* H-Si(110) surface with each top Si atom singly terminated, etch step (*Si)(*SiH)2SiH + HF(g) → (*Si)(*SiH)2SiF + H2(g) (HF replacing H), simulation cell of 1.25 nm²: r2SCAN+rVV10 (remark: not checked against measurements) reactant adsorption energy (negative if bound) -0.13 eV, energy of the separated products relative to the separated reactants -1.01 eV, adsorbed product complex energy with respect to the isolated reactants -1.04 eV, energy required to desorb the volatile reaction product 0.03 eV
* alpha-cristobalite SiO₂ (101) surface, single silanol coverage 4.9 /nm², reaction O-HfCl3* + H2 → O-HfHCl2* + HCl (co-reactant's ligand exchange; following O-H* + HfCl4 → O-HfCl3* + HCl; the grafted Hf is bonded to one O and one OH of the surface), A = 1.63 nm² per surface cell: HSE06-D3(BJ)//r2SCAN+rVV10 (remark: not checked against measurements) adsorption energy before reaction (negative if bound) -0.10 eV, overall reaction energy, from separated reactants to separated products 1.86 eV, product-complex energy relative to the separated reactants (products adsorbed, not yet desorbed) 1.45 eV, energy needed to release the adsorbed product into the gas phase 0.41 eV
* Ge(001)-(2×1):H surface, apart from the reacting sites, reaction SiH3Cl(g) → SiH3* + Cl* (dissociative adsorption) at the two atoms of one dimer (bare Ge and bare Ge), A = 2.56 nm² per surface cell: HSE06-D3(BJ)//r2SCAN+rVV10 with a ωB97M-V cluster correction (remark: not checked against measurements) adsorption energy before reaction (negative if bound) -0.50 eV, E(product) − E(separated reactants) -1.68 eV
* clean Si₀.₅Ge₀.₅(001)-(2×1) surface, pseudomorphically strained to Si (−2.0% strain), reaction BH3(g) → BH2* + H* (dissociative adsorption) at the two atoms of one dimer (bare Si and bare Si), A = 2.36 nm² per surface cell: rev-vdW-DF2//r2SCAN+rVV10 (remark: not checked against measurements; one random arrangement of the alloy) adsorption energy before reaction (negative if bound) -1.86 eV, E(product) − E(separated reactants) -1.81 eV